Calculations on Sn2CGe (space group R3m) with PET-OMAD-S (machine-learned potential) yield a K_0 of 73 GPa.